Computed values

We ran GGA-PBEsol on CuAg₃ (space group Pm3̄m, #221) (remark: doubtful) and found that its density of states within about 0.2 eV of the Fermi level is 0.337 states/eV per atom.